DFT results

Formula & Space group & Case & Theory & Remark & Result \\
\hline
Ga$_{5}$Ir$_{6}$Fe & C2/m & Ni$_{Ir}$ (next to 1 Fe and 7 Ga), on 1 of 12 sublattice sites & r2SCAN+rVV10 & - & density of states within about 0.4 eV of the Fermi energy 0.362 states/eV per atom; spin polarisation of the electronic states near the Fermi level -12.09 %; cell spin magnetic moment 7.673 Bohr magnetons; maximum local spin moment 3.391 Bohr magnetons \\
AgLi$_{2}$FrS$_{2}$ & C2/m & - & DFT-HSE06 & doubtful: the cell and its end members may not have kept one structure & FrLi$_{3}$S$_{2}$–FrAg$_{3}$S$_{2}$ mixing energy (P$\bar{3}$m1 endmembers as reference) -19.06 meV per atom \\
Nb$_{4}$Hf$_{3}$C$_{2}$N$_{5}$ & P1 & O$_{N}$ (site 3 of 5), on 1 of 10 sublattice sites & GAM & doubtful: the cells may differ in a second way, such as a distortion that only some of them made, so their differences needn't come from the stated change & density of states within about 0.4 eV of the Fermi energy 0.304 states/eV per atom \\
tetradymite-type Sb$_{2}$SeTe$_{2}$ & R$\bar{3}$m & Si$_{Sb}$, on 1 of 14 sublattice sites & vdW-DF-C09 & doubtful: it includes the strain energy of another functional's geometry & substitution energy E$_{sub}$ 0.74 eV \\
CaLaGaSi & Amm2 & neutral Ca vacancy, 28-atom cell & DFT-r2SCAN & - & density of states within about 0.4 eV of the Fermi energy 0.479 states/eV per atom \\
SnNbS$_{3}$Se & P3m1 & Sb$_{Sn}$ (next to 6 S), on 1 of 6 sublattice sites & r2SCAN+rVV10 & - & substitution energy E$_{sub}$ 1.29 eV \\
MgScCu2 & Fm-3m & - & PET-OMat-S (machine-learned potential) & without LO-TO splitting & maximum zone-center phonon frequency (no LO-TO splitting) 268 1/cm \\
SnCoF$_{6}$ & R$\bar{3}$ & (10$\bar{1}$0) face, slab thickness = 4.5 Å & WC & - & workfunction 6.12 eV \\
Cu$_{3}$Ni$_{2}$Mg & R$\bar{3}$m & (0001) face, slab thickness = 12.5 Å & DFT-r2SCAN & - & surface energy γ 1.25 J m-2 \\
CrFCl$_{2}$ & Immm & S$_{Cl}$, on 1 of 16 sublattice sites & r2SCAN+rVV10 & - & cell spin magnetic moment 1 Bohr magnetons; maximum local spin moment 2.522 Bohr magnetons \\
Sn5Ge7 & P2 & neutral Sn vacancy (site 2 of 4), 24-atom cell, Sn-rich & DFT-PBEsol & - & formation energy 2.20 eV \\
SnVNbTi & F$\bar{4}$3m & - & SevenNet-l3i5 (machine-learned potential) & without LO-TO splitting & maximum zone-center phonon frequency (no LO-TO splitting) 233 1/cm \\
ZnCd$_{4}$STe$_{4}$ & Imm2 & (100) face, slab thickness = 4.4 Å & DFT-HSE06 & - & CBM depth below vacuum 3.28 eV \\
Bi$_{3}$TaLi$_{12}$O$_{16}$ & R3m & - & PBEsol0 & doubtful: it includes the strain energy of another functional's geometry & Li$_{3}$BiO$_{4}$–Li$_{3}$TaO$_{4}$ mixing energy (I$\bar{4}$3m endmembers as reference) -0.467 meV per atom \\
PbCd$_{2}$SrTe$_{4}$ & P2/m & - & DFT-r2SCAN & doubtful: the gap is so narrow that the bands may be inverted & electron band mass 0.17 m_e \\
Zr$_{2}$O & P4$_{2}$/mnm & (001) face, slab thickness = 8.1 Å & DFT-PBEsol & - & surface energy γ 1.96 J m-2 \\
Ta$_{2}$S & P4/nmm & nanosheet, 2L & HSE06+D3(BJ) & - & calculated electronic band gap 0.00 eV \\
Si$_{2}$Te$_{2}$I & P$\bar{1}$ & nanosheet, 1L & PBEsol+D3(BJ) & - & valence band maximum below the vacuum level 4.56 eV \\
LaMgNO & Pmc2$_{1}$ & - & DFT-r2SCAN & - & cell volume per atom 16.3 Å³ per atom \\
barium acetylide & C2/c & - & DFT-PBEsol & - & calculated electronic band gap 2.03 eV \\
Cu$_{2}$BaP$_{4}$ & Fddd & As$_{P}$, on 1 of 24 sublattice sites & WC & doubtful: it includes the strain energy of another functional's geometry & substitution energy E$_{sub}$ 0.40 eV \\
PdTiZr & P4/nmm & Hf$_{Zr}$, on 1 of 8 sublattice sites & DFT-r2SCAN & - & a 3.192 Å; c lattice constant 10.57 Å; mean dopant-site bond length (CN = 13) 3.083 Å; change in cell volume per atom -0.305 % \\
InCdSbSe & - & (11$\bar{2}$0)-oriented film, thickness ≈ 9 Å, indices referred to the ordered cell, Bi substituted for the outermost Sb & mTASK & - & valence band maximum below the vacuum level 4.88 eV \\
Bi$_{2}$La$_{2}$O$_{4}$IBr$_{3}$ & I4mm & - & GW (G0W0 from r2SCAN) & - & calculated electronic band gap 3.34 eV \\